Calculated properties

r2SCAN+rVV10 gives a surface Cu atom (bonded to 9 Cu, and to Cl and Mo of the adsorbate; 0.1 Å above the adsorbate-free surface's top heavy atom; one of 2 alike) beside the adsorbed product of the step MoCl5 → MoCl4* + Cl* on bare Cu(111) (coverage 1.14 per nm²) (remark: the product may have lower forms) a shortest Cu–Cu bond length of 2.50 Å, an upper end of the Cu–Cu bond-length range of 2.59 Å, a Cu–Cl(ads) bond length of 2.36 Å and a Cu–Mo(ads) bond length of 2.94 Å.
DFT (r2SCAN) gives an In atom (bonded to 6 O; 3.64 Å from the defect) at interstitial H (charge -1; as H on metal; nearest metals Zn at 1.6 Å, Zn at 1.8 Å, In at 2.7 Å, In at 2.7 Å and Zn at 3.2 Å) in amorphous InGaZnO4 (remark: not checked against measurements; a learned potential made the glass; usually not the lowest form at this charge; includes a lasting rearrangement of the glass; without the cell's charged background, about 0.2 eV higher per unit of positive charge; with the core hole its sign may differ) an initial-state In 1s core-level binding energy shift relative to the In average in the defect-free film of -0.14 eV and an initial-state indium 1s core-electron binding energy minus that of the same atom without the defect of -0.14 eV.